RPBE//r2SCAN+rVV10 run on initially bare Ag(111), after adsorbing 1.2 Br per nm², removal of one surface atom as AgBr(g), 0.86 nm² cell (remark: not checked against measurements; an upper bound) finished: removal energy (at the easiest site found, with any ligands taken from the surface) = 2.05 eV
r2SCAN on r2SCAN+rVV10 geometries run on hydroxylated hexagonal La2O3(0001), with 10.0 OH per nm², O atom (in C2H3O2; bonded to C, and to La of the surface; accepting an H bond from O; one of 2 alike) of reacted acetic acid (split into C2H3O2 (on La) and H (on O)), coverage 0.83 per nm² (remark: one of several forms of this termination; the surface is metastable, as it has a lower form; other products may be lower; a little less sure, as it converged slowly) finished: Bader charge of O (with the core hole, counting its charge) = -0.74 e, adsorbate's gain of Bader electrons with the core hole (which overstates the charge transfer) = 0.15
PBEsol ΔSCF on HSE06 geometries run on HfO2 film on the Ge(001) substrate, Ge atom (bonded to 1 F at 1.78 Å and 3 Ge at 2.45 to 2.46 Å; bonded to the added F; 0.7 Å into the Ge from the interface) at a Ge dangling bond (backed by three Ge) with added F (charge 0; 0.1 Å into the amorphous HfO2 from the interface) in a stack (remark: atoms' shifts narrowly missed their lab check; one small model of the interface; includes a wider rearrangement of the stack; atoms move off their sites) finished: core-level Ge 2p binding-energy shift (relative to the mean line inside the Ge without the defect) = -0.05 eV, initial-state part of the Ge 2p shift (relative to the mean line inside the Ge without the defect) = -0.30 eV, final-state (screening) part of the Ge 2p shift (relative to the mean line inside the Ge without the defect) = 0.25 eV
DD-r2SCAN run on alpha-Al2O3 (space group R-3c), N on O's site next to a vacancy of O, net spin 0 μB at charge +3 and 1 μB at charge +2, in a metastable form at charge +2 (remark: it has rearranged away from the named sites) finished: transition level above valence band (+3/+2) = 2.17 eV, transition level below conduction band (+3/+2) = 7.98 eV
RPBE ΔSCF on r2SCAN+rVV10 geometries run on clean Co(0001) surface, Cl atom (in Cl4W; bonded to W, and to Co of the surface; one of 2 alike) of reacted WCl6 (split into Cl4W (on Co) and 2 × Cl (on Co)), coverage 1.19 per nm² (remark: its lab check passed, but had no case like this; other products may be lower) finished: core-level Cl 2p3/2 binding energy (from the Fermi level, calibrated to one measured line) = 198.58 eV
transition-state theory with Eckart tunneling on r2SCAN-D4//ωB97X-D3(BJ) run on reaction of Sn(CH3)F3 with HF to form SnF4 and CH4 in the gas phase (remark: the same calculation in ωB97M-V missed its lab check on rates) finished: log10 of the rate constant in cm³ molecule⁻¹ s⁻¹ (100 °C, high-pressure limit) = -26.7, log10 of the rate constant in cm³ molecule⁻¹ s⁻¹ (200 °C, high-pressure limit) = -23.9, log10 of the rate constant in cm³ molecule⁻¹ s⁻¹ (300 °C, high-pressure limit) = -22.1, log10 of the rate constant in cm³ molecule⁻¹ s⁻¹ (400 °C, high-pressure limit) = -20.7
r²SCAN run on amorphous Ga-Zn oxide (Ga:Zn = 2:1), Zn atom (bonded to 4 O; 2.78 Å from the defect) at interstitial H (charge -1; as a hydroxyl; nearest metals Ga at 2.3 Å, Zn at 2.5 Å, Ga at 2.7 Å, Zn at 2.8 Å and Ga at 2.9 Å) (remark: not checked against measurements; a learned potential made the glass; metals trap two of the electrons; without the cell's charged background, about 0.2 eV higher per unit of positive charge; with the core hole its sign may differ) finished: initial-state Zn 1s binding-energy shift (relative to its element's mean in the defect-free film) = 0.43 eV, initial-state Zn 1s binding-energy shift (relative to the same atom without the defect) = 0.26 eV
dielectric-dependent range-separated hybrid r2SCAN run on Ta substituting for W in an isolated 2H-WS2 monolayer biaxially stretched by 2% (remark: a charge is only barely stable; such values missed their lab check) finished: transition level above valence band (+1/0) = 0.06 eV, transition level below conduction band (+1/0) = 2.36 eV, transition level relative to the vacuum level (+1/0) = -6.26 eV
r²SCAN run on amorphous In-Ga-Zn oxide (In:Ga:Zn = 2:3:1), O atom (bonded to 2 In and 2 Zn; 2.91 Å from the defect) at an O vacancy (charge 0; the missing O was bonded to 3 In; nearest metals In at 1.8 Å, In at 2.0 Å, In at 2.5 Å, Zn at 3.4 Å and Ga at 3.5 Å) (remark: such values missed their lab check; a learned potential made the glass) finished: quadrupole coupling C_Q of ¹⁷O = 2.54 MHz, field-gradient asymmetry η = 0.20
TASK on r2SCAN geometries run on Zn2SnO4 (P4122) with Mo on 12.5% of the Zn sites (3.1×10²¹ cm⁻³), periodic array of neutral dopants, site beside 6 O, at the undoped r2SCAN lattice, no spin-orbit coupling (remark: not checked against measurements) finished: band velocity relative to the undoped band's (corrected for the array's band folding, at the Fermi surface) = 0.89, spectral weight kept by the unfolded band (at the Fermi surface) = 92 %, share of the band on Mo (at the Fermi surface) = 3.8 %, share of the band on the replaced atom before doping (at the Fermi surface) = 1.6 %
RPBE at r2SCAN's lattice run on cubic Y2O3 (space group No. 206), complex formed by a substitutional Hf impurity at the Y site and an O interstitial, charge +1, C1 symmetry, local vibrational mode: the only one, mainly a stretch of O-O (remark: its lab check passed, but had no case like this) finished: harmonic wavenumber = 875 cm-1
r2SCAN on r2SCAN+rVV10 geometries run on Si4O5N2 in non-crystalline form, reaction Si-N + HCl → Si-Cl + H-N of one molecule with one Si-N bond, lowest found in a search over such bonds (remark: barely checked against measurements; a learned potential made the glass; probably about 0.2 eV too low, to judge by coupled cluster on molecules; the attacked bond doesn't fully break) finished: transition-state energy (relative to the free gas and the empty glass) = -0.10 eV
PBE0-D3(BJ)//ωB97X-D3(BJ) run on gas-phase dissociative electron attachment e⁻ + W(O)Et4 → W(O)Et3⁻ + C2H5 (remark: not checked against measurements) finished: thermochemical threshold energy at 0 K = 0.92 eV
TASK run on interstitial copper near the interface between amorphous Al2O3 and the underlying amorphous InGa3Zn2O8, 1.0 Å into the amorphous InGa3Zn2O8 from interface 2, bonded to 4 O at charge +3, bonded to 2 O at charge +1 (remark: one site in one model; includes a wider rearrangement of the stack; the defect moves or rebonds away from this site; not converged with the cell's size) finished: effective correlation energy U (charge +2) = 1.33 eV
RPBE//rev-vdW-DF2 run on AlBr2I* → AlBr2* + I* over the clean Al-terminated D023-ZrAl3(110) surface (remark: the saddle is mainly another motion than the bond's breaking) finished: activation barrier from the adsorbed reactant = 0.03 eV, energy of the transition state relative to the gas-phase reactant = -1.48 eV
rev-vdW-DF2//r2SCAN+rVV10 run on hydroxylated monoclinic HfO2(-111), with 2.3 terminal OH and 2.3 bridging OH per nm², reaction O-SiH(NMe2)2* + H2O → O-SiH(NMe2)(OH)* + HNMe2 (co-reactant's ligand exchange; following O-H* + SiH(NMe2)3 → O-SiH(NMe2)2* + HNMe2; the grafted Si is bonded to one O of the surface), 1.31 nm² cell (remark: not checked against measurements; the by-product is still bonded) finished: reaction energy (from the separated reactants to the adsorbed products, before desorption) = -0.74 eV
binary-encounter-Bethe (BEB) theory on G0W0 levels//ωB97X-D3(BJ) run on gaseous Fe(PF3)2, name: bis(trifluorophosphine)iron (remark: not checked against measurements) finished: electron-impact ionization rate coefficient (Maxwellian electrons, kT = 2 eV) = 5.8e-16 m³/s, electron-impact ionization rate coefficient (Maxwellian electrons, kT = 3 eV) = 3.3e-15 m³/s, electron-impact ionization rate coefficient (Maxwellian electrons, kT = 5 eV) = 1.8e-14 m³/s, electron-impact ionization rate coefficient (Maxwellian electrons, kT = 10 eV) = 9.5e-14 m³/s
GGA-PBEsol run on α-In2Se3-type monolayer of Al2Se2Te (Se-Al-Se-Al-Te from the bottom), the polar form is the one with its fourfold metal below, in a form with the polarity reversed, on its own relaxed lattice (remark: not checked against measurements; the gap closes away from the polar form, so it's sensitive to the k-mesh) finished: energy relative to the polar form = 78.63 meV per 5-atom cell
r2SCAN+rVV10 run on W(CO)6 on bare beta-Si3N4(0001), coverage 0.67 per nm², intact (remark: the surface is metastable, as it has a lower form) finished: net Bader charge on the adsorbate = -1.48 e, vacuum level shift on adsorption = 1.10 eV
RPBE on rescaled r2SCAN geometries run on titanium tantalum nitride (TiTaN2) (space group No. 141), H diffusing interstitially (remark: not checked against measurements; the real crystal is probably full of vacancies, unlike this ideal one) finished: migration barrier for diffusion in three dimensions (without zero-point energy) = 0.80 eV, migration barrier for diffusion in three dimensions (with zero-point energy from r2SCAN) = 0.74 eV
HSE run on adsorbed In atom (In_ad) on free-standing monolayer 1T-PtS2 finished: most stable charge with Fermi level in mid gap = 1 e, highest stable charge = 1 e, lowest stable charge = 0.00 e
GGA-PBEsol run on W monomer on Pd(100) (remark: the same calculation in r2SCAN+rVV10 missed its lab check on metal adatoms; the adatom is metastable, as it's lower once it enters or rearranges the surface) finished: adsorption energy from the free atom (negative if bound) = -7.767 eV
B3LYP-D4/C-PCM run on the aqueous oxidation of the Ge-Si bond of Ge(SiH3)2(OH)-SiH3 (a cluster model of SiGe) by H2O2 with NH3, 3 further explicit waters, etchant at 1 mol/L, its parts already together, multistep oxidation (remark: this method missed its lab check; ωB97M-V's barriers for Ge and SiGe are far above those from measured etch rates) finished: Gibbs energy rise at 25 °C (between the two points that set ωB97M-V's barrier) = 54.4 kJ/mol
r2SCAN+rVV10 run on polar orthorhombic (Pca21) HfO2 with Gd on 6.25% of the cation sites and F on 3.12% of the anion sites, stress-free, one quasi-random Hf30Gd2O62F2 cell finished: effective coordination number of Gd = 6.9